Formula; Case; Method; Remark; C_Q(¹⁷O) [MHz]
low-density a-InGaZnO4 (ρ = 5.53 g/cm³); "O atom (bonded to 1 Ga and 2 Zn; 2.67 Å from the defect) at interstitial H (charge -1; as a hydroxyl; nearest metals Ga at 2.2 Å, Zn at 2.4 Å, In at 2.7 Å, Ga at 2.8 Å and Zn at 2.9 Å)"; HSE06 on r²SCAN geometries; "such values missed their lab check; a learned potential made the glass; metals trap two of the electrons, and in HSE06 such forms are almost never as stable as charge +1; includes a lasting rearrangement of the glass"; 4.50